First-principles data

formula	symmetry	case	functional	thermopower S with 1e+18 carriers/cm³ at 300 K [μV/K]	thermopower S with 1e+19 carriers/cm³ at 300 K [μV/K]	thermopower S with 1e+20 carriers/cm³ at 300 K [μV/K]
ordered Mg₀.₅Zn₀.₅O	No. 26	electrons as charge carriers	HSE06 + SOC	-347	-163	-45